First-principles data

At the r2SCAN with HSE06 band edges level, interstitial Mo in cubic SrTiO3 (Pm-3m) (in the growth that favours it most, with chemical potentials relative to the elements of 0 eV for Mo) (remark: a lower state may be missing; an unsure finite-size correction; not checked against measurements) shows a formation energy at the VBM for charge state +6 of -8.45 eV and a formation energy with the Fermi level at midgap of 1.55 eV.
At the HSE06-D3//r2SCAN+rVV10 level, tricarbonyl(2,3-dimethylbutadiene)ruthenium adsorbed on Si(100)-(2×1), with one H on each dimer atom (adsorbed as the whole molecule, 0.85 per square nanometre) (remark: not checked against measurements) shows an adsorption energy E_ads (negative = exothermic) of -0.68 eV.